DFT results

[LDA] Sc₂AgSn (Fm-3m, cubic): density of states within about 0.2 eV of the Fermi level = 1.103 states/eV per atom, mean Fermi velocity = 1.888 10⁵ m/s, shear modulus (Hill average) = 30.46 GPa, Young's modulus (Hill average) = 82.54 GPa, elastic constant C11 = 109.2 GPa, elastic constant C12 = 87.66 GPa
[r²SCAN] B2S3 (Cmc21), -0.5% uniaxial strain along [100]: lowest optical phonon at the zone centre (negative if imaginary) = 162.0 cm⁻¹, mean electronic relative permittivity = 6.711, long-wavelength refractive index (mean over directions) = 2.591